Se1 Ti2 [No. 62], (201) slab | r2SCAN meta-GGA | surface formation energy: 1.4 J m-2
Al15 O48 Rh1 Y16 [No. 2], (112) slab | r2SCAN meta-GGA | surface formation energy: 1.7 J m-2
Fe7 Os1 [No. 229], (211) slab | r2SCAN meta-GGA | surface formation energy: 2.7 J m-2
B3 Re2 [No. 194], (10-12) slab | r2SCAN meta-GGA | surface formation energy: 3.8 J m-2
Hg8Bi [I4/mmm], (211) surface | r2SCAN meta-GGA (remark: perhaps lowered by a distortion) | surface formation energy: 0.1 J m-2
Hf6 O35 Sr24 Te1 [No. 1], (101) slab | r2SCAN meta-GGA | surface formation energy: 0.8 J m-2
Mg3 O4 Ti1 [No. 221], (210) slab | r2SCAN meta-GGA | surface formation energy: 1.3 J m-2
Si2 Tc1 Zr2 [No. 127], (201) slab | r2SCAN meta-GGA | surface formation energy: 2.0 J m-2
ZrMoMn [Imma], (013) surface | r2SCAN meta-GGA | surface formation energy: 2.3 J m-2
laurite (ruthenium(IV) sulfide), (110) slab | r2SCAN+rVV10 | surface formation energy: 1.9 J m-2
Ti5FeSb2 [I4/mcm], (310) surface | r2SCAN meta-GGA | surface formation energy: 1.4 J m-2
Hf2Pd2In [P4/mbm], (100) surface | r2SCAN meta-GGA | surface formation energy: 1.7 J m-2
D019 GdAl3, (10-12) slab | r2SCAN meta-GGA | surface formation energy: 1.4 J m-2
Cd3 Hg8 Te12 V1 [No. 1], (111) slab | r2SCAN+rVV10 | surface formation energy: 0.3 J m-2
PbThN [P4/nmm], (103) surface | r2SCAN meta-GGA | surface formation energy: 0.9 J m-2
Al1 Cd1 Sb1 Te1 [No. 160], (10-14) slab | r2SCAN+rVV10 | surface formation energy: 0.7 J m-2